formula  space group  theory  bulk modulus [GPa]
Cu2Ta4O11  C2/c  r2SCAN+U  197